gas-phase reaction Al(CH3CH(CH3)O)(CH3)2 + cyclo[NHSiH2NHSiH2] → Al(cyclo[NSiH2NHSiH2])(CH3CH(CH3)O)(CH3) + CH4, second reactant: a molecular model of a silazane ring of two Si; surface modeled: silicon nitride / ωB97X-D3(BJ) (remark: a structure keeps a stray imaginary mode) / reaction entropy at 298 K and 1 bar: -44.0 J/(mol K) / zero-point contribution to the reaction enthalpy: 1.7 kJ/mol
acetone adsorbed on α-quartz SiO2(0001) with 9.7 geminal silanols per nm², molecular adsorption, coverage 0.70 nm⁻² / r2SCAN+rVV10 / shortest hydrogen bond (O-H···O, from the surface's H to the acceptor): 1.59 Å / largest change in C-C bond length on adsorption: -0.014 Å / largest change in C-O bond length on adsorption: 0.012 Å
cubic Y2O3 in Ia-3, Al on Y's site next to Si on Y's site, charge -1, C1 symmetry, local vibrational mode: the highest of 5 found about its light atoms / DFT-r2SCAN (remark: its lab check passed, but had no case like this; the structure may be metastable in r2SCAN) / isotope shift of the harmonic wavenumber (³⁰Si in place of ²⁸Si at the defect's Si): -2.8 cm-1
HF-promoted aqueous Si–Br hydrolysis in Si(SiH3)3–Br (a model cluster for Si after halogen etching), microsolvated by 3 extra waters, 1 mol/L etchant, associative route / DLPNO-CCSD(T)/CBS//B3LYP-D4 plus ωB97M-V/SMD solvation (remark: this method missed its lab check; no saddle was found, so a constrained structure stands in for it) / Gibbs energy of the first transition state relative to the separated reactants (Si-O forms, 25 °C): 42.9 kJ/mol